According to PBEsol on HSE06 geometries, the lanthanum-zirconium pair (LaHf–ZrHf) in ferroelectric orthorhombic HfO2 (charge 0, spin 1/2, about C1 symmetry, nucleus: O with 3 Hf at 2.11 to 2.24 Å and 1 La at 2.43 Å, 4.66 Å from the atom with the most spin) (remark: a lower, rearranged state exists; the electron may be partly the host's own) has an isotropic ¹⁷O hyperfine coupling a of -2.77 MHz, an axial ¹⁷O hyperfine coupling b (A∥ = a + 2b) of -5.51 MHz, a quadrupole coupling eQVzz/h of ¹⁷O of -1.33 MHz and a net spin on the atom (in its Voronoi cell) of 0.034 electrons.